Simulation summary

With PET-OMAD-S (machine-learned potential), we obtain for tetragonal Sc$_3$BiTe$_2$ (scandium bismuth telluride) in I4/mmm a lowest Γ-point phonon frequency excluding acoustic modes (imaginary reported as negative) of 49.01 1/cm.

Calculations on Sc2Rh3Ga in P-3m1 with DFT-PBEsol yield a lowest Γ-point phonon frequency excluding acoustic modes (imaginary reported as negative) of 81.15 1/cm.